Simulation summary

| formula | symmetry | case | theory | remark | result |
|---|---|---|---|---|---|
| Mn | R3̄m | -2% biaxial strain parallel to (0001) | MEAM (force field) | without LO-TO splitting | highest Γ-point phonon frequency 209 1/cm |
| HgN₂W | P6₃/mmc | - | LAK | doubtful: it includes the strain energy of another functional's geometry | ΔH_f 0.23 eV per atom |
| STi₂Y | R3m | lattice fixed to that of Ti₂InS | PBEsol | without LO-TO splitting | highest Γ-point phonon frequency 470 1/cm |
| half-Heusler AsCoTi | - | - | r²SCAN | - | a 5.568 Å; density 6.993 g/cm3; nearest-neighbor distance averaged over all atoms 2.411 Å; shortest Co–neighbor distance in the first coordination shell 2.411 Å; largest Co–ligand distance in the first coordination shell 2.411 Å |